Calculated properties

r2SCAN+rVV10 gives a H_i center in ordered LuSb0.25As0.75 (space group R-3m, No. 166) (remark: in a cell of 24 atoms) a binding energy of a single interstitial H atom of -0.75 eV and a volume change on inserting one H atom of 2.0 Å3.
r2SCAN meta-GGA predicts that a H_i center in Ba3 Fe1 O8 Si2 (space group C2/m, No. 12) (remark: may include the filling of a band) has a binding energy of a single interstitial H atom of -1.25 eV.
r2SCAN meta-GGA predicts that a H_i center in Al15 Cr1 N16 (space group P3m1, No. 156) (remark: may include the filling of a band) has a binding energy of a single interstitial H atom of -0.78 eV.
r2SCAN meta-GGA predicts that a H_i center in Co2 Rh1 (space group I4/mmm, No. 139) has a binding energy of a single interstitial H atom of -0.32 eV, a volume change on inserting one H atom of 1.6 Å3, a change in total cell magnetisation on addition of one hydrogen atom of -0.49 μB and a drop in the cell's total magnetization with one H atom added of 0.49 μB.
r2SCAN meta-GGA predicts that a H_i center in Al39 Hf2 Ti19 (space group Pmmm, No. 47) has a binding energy of a single interstitial H atom of 0.88 eV, a volume change on inserting one H atom of 0.1 Å3 and a change in total cell magnetisation on addition of one hydrogen atom of 0.38 μB.
r2SCAN meta-GGA gives a H_i center in Mg21 N30 Ta10 (space group P-1, No. 2) (remark: may include the filling of a band) a binding energy of a single interstitial H atom of 0.71 eV.
r2SCAN meta-GGA gives interstitial H in OsBeSi (space group Ama2) a binding energy of a single interstitial H atom of -1.56 eV, a volume change on inserting one H atom of 3.4 Å3 and a change in total cell magnetisation on addition of one hydrogen atom of 0.00 μB.
r2SCAN meta-GGA gives a H_i center in Mg3 Sc1 (space group I-43m, No. 217) (remark: in a cell of 16 atoms) a binding energy of a single interstitial H atom of 1.10 eV and a volume change on inserting one H atom of 1.2 Å3.
r2SCAN meta-GGA predicts that interstitial H in Fe10Si6B (space group P-31m) (remark: in a cell of 34 atoms) has a binding energy of a single interstitial H atom of -0.30 eV and a volume change on inserting one H atom of -0.2 Å3.
r2SCAN meta-GGA gives interstitial H in La2PdGe6 (space group Cmce) a binding energy of a single interstitial H atom of -0.16 eV, a volume change on inserting one H atom of 0.6 Å3 and a change in total cell magnetisation on addition of one hydrogen atom of 0.00 μB.
r2SCAN meta-GGA gives a H_i center in Ge4 Mo7 Nb1 Si12 (space group P4/mmm, No. 123) a binding energy of a single interstitial H atom of -0.92 eV, a volume change on inserting one H atom of 3.2 Å3 and a change in total cell magnetisation on addition of one hydrogen atom of 0.00 μB.
r2SCAN meta-GGA gives a H_i center in Be2 Co1 Cu1 (space group P4/mmm, No. 123) (remark: in a cell of 16 atoms) a binding energy of a single interstitial H atom of -0.42 eV and a volume change on inserting one H atom of 4.1 Å3.
r2SCAN+rVV10 gives a H_i center in In1 Sb1 Te1 Zn1 (space group Pmn21, No. 31) (remark: sensitive to the k-mesh) a binding energy of a single interstitial H atom of -1.70 eV.
r2SCAN+rVV10 predicts that a H_i center in As4 Be2 Ge1 Si1 (space group P2221, No. 17) (remark: sensitive to the k-mesh) has a binding energy of a single interstitial H atom of -1.77 eV.
r2SCAN meta-GGA gives a H_i center in C1 N2 Ta1 Ti2 (space group P4/nmm, No. 129) a binding energy of a single interstitial H atom of -2.21 eV, a volume change on inserting one H atom of 4.2 Å3 and a change in total cell magnetisation on addition of one hydrogen atom of 0.00 μB.
r2SCAN meta-GGA predicts that interstitial H in Co2B (space group I4/mcm) has a binding energy of a single interstitial H atom of -0.67 eV, a volume change on inserting one H atom of 2.3 Å3, a change in total cell magnetisation on addition of one hydrogen atom of -0.41 μB and a drop in the cell's total magnetization with one H atom added of 0.41 μB.
DFT-LDA predicts that interstitial H in Rh5Cd2SiB2 (space group P4/mbm) has a binding energy of a single interstitial H atom of -0.63 eV, a volume change on inserting one H atom of 3.8 Å3 and a change in total cell magnetisation on addition of one hydrogen atom of 0.00 μB.
r2SCAN meta-GGA gives interstitial H in BeWN2 (space group P63mc) (remark: may include the filling of a band) a binding energy of a single interstitial H atom of -2.78 eV.
r2SCAN meta-GGA predicts that a H_i center in Al2 Mg1 N4 Sn1 (space group I-4, No. 82) has a binding energy of a single interstitial H atom of -1.93 eV, a volume change on inserting one H atom of 7.2 Å3 and a change in total cell magnetisation on addition of one hydrogen atom of 1 μB.
r2SCAN meta-GGA gives a H_i center in B6 Nd1 (space group Pm-3m, No. 221) (remark: 4f moments left out) a binding energy of a single interstitial H atom of -1.54 eV, a volume change on inserting one H atom of 3.4 Å3 and a change in total cell magnetisation on addition of one hydrogen atom of 0.00 μB.
r2SCAN meta-GGA predicts that a H_i center in Au4 Bi1 In7 (space group P-43m, No. 215) has a binding energy of a single interstitial H atom of -0.96 eV, a volume change on inserting one H atom of 11.4 Å3 and a change in total cell magnetisation on addition of one hydrogen atom of 0.00 μB.
r2SCAN meta-GGA predicts that a H_i center in Be3 Cu2 Rh1 (space group P4/mmm, No. 123) has a binding energy of a single interstitial H atom of -0.64 eV, a volume change on inserting one H atom of 2.6 Å3 and a change in total cell magnetisation on addition of one hydrogen atom of 0.00 μB.
r2SCAN meta-GGA gives a H_i center in Hf2 Mg1 N4 Ta1 (space group P4/mmm, No. 123) a binding energy of a single interstitial H atom of -1.72 eV, a volume change on inserting one H atom of 3.4 Å3 and a change in total cell magnetisation on addition of one hydrogen atom of 0.00 μB.
r2SCAN meta-GGA predicts that a H_i center in B2 O5 Th1 (space group P3121, No. 152) has a binding energy of a single interstitial H atom of -3.09 eV, a volume change on inserting one H atom of 3.4 Å3 and a change in total cell magnetisation on addition of one hydrogen atom of 1 μB.
r2SCAN meta-GGA gives a H_i center in Ga1 N2 Ta1 (space group P63/mmc, No. 194) (remark: sensitive to the k-mesh) a binding energy of a single interstitial H atom of -0.84 eV.
r2SCAN meta-GGA gives interstitial H in Os2VAl (space group Fm-3m) a binding energy of a single interstitial H atom of -1.14 eV, a volume change on inserting one H atom of 2.8 Å3 and a change in total cell magnetisation on addition of one hydrogen atom of 0.00 μB.
r2SCAN meta-GGA predicts that a H_i center in As2 Ca1 Pd2 (space group Pccn, No. 56) has a binding energy of a single interstitial H atom of -0.78 eV, a volume change on inserting one H atom of 5.8 Å3 and a change in total cell magnetisation on addition of one hydrogen atom of 0.00 μB.
r2SCAN meta-GGA gives a H_i center in Ge4 Na3 Pt4 (space group I-43m, No. 217) (remark: in a cell of 11 atoms) a binding energy of a single interstitial H atom of -0.51 eV and a volume change on inserting one H atom of 3.4 Å3.
r2SCAN meta-GGA gives a H_i center in Co1 Nb5 (space group Cmmm, No. 65) (remark: in a cell of 12 atoms) a binding energy of a single interstitial H atom of 0.55 eV and a volume change on inserting one H atom of 1.5 Å3.
r2SCAN meta-GGA gives a H_i center in N5 Ti4 V1 (space group P63/mmc, No. 194) a binding energy of a single interstitial H atom of -1.55 eV, a volume change on inserting one H atom of 2.9 Å3 and a change in total cell magnetisation on addition of one hydrogen atom of 1.12 μB.
r2SCAN meta-GGA predicts that a H_i center in Dy3 Ni6 Si2 (space group Im-3m, No. 229) (remark: 4f moments left out) has a binding energy of a single interstitial H atom of 1.02 eV, a volume change on inserting one H atom of -0.5 Å3 and a change in total cell magnetisation on addition of one hydrogen atom of 0.00 μB.
r2SCAN meta-GGA predicts that a H_i center in B-type Y2O3 has a binding energy of a single interstitial H atom of -2.30 eV, a volume change on inserting one H atom of 1.7 Å3 and a change in total cell magnetisation on addition of one hydrogen atom of 1 μB.